Calculated properties

outward P diffusion at Pd(111), P areal density 1.7 nm⁻², from the energetically preferred site 2.15–4.3 Å below the surface to that in the top 2.15 Å; rev-vdW-DF2 + harmonic transition-state theory (remark: not checked against measurements); lg(k/s⁻¹) at 200 °C: -11.7; lg(k/s⁻¹) at 300 °C: -7.4; lg(k/s⁻¹) at 400 °C: -4.4